Calculated properties

Compound  System  Theory  Remark  Distance from the attacked C to the double bond's other C [Å]  Distance from the molecule-derived Cl to the attacked C site [Å]  Cl–H distance (Cl from the molecule, H the transferred atom) [Å]  Distance from the double bond's other C to the transferred H [Å]
amorphous hydrogenated carbon (a-C:H) containing 36 at.% hydrogen (C₉₆H₅₄ model)  reaction C=C + HCl → C(Cl)-CH of one molecule with one C=C bond, at one 1.32 Å bond picked as typical, with the attacked C bonded to 3 C, and the double bond's other C to 3 C at angles of 116° and 126° to the bond, with the molecule beside it, before it reacts  r2SCAN+rVV10  the glass is a bond-switching model  1.32  3.98  1.31  2.83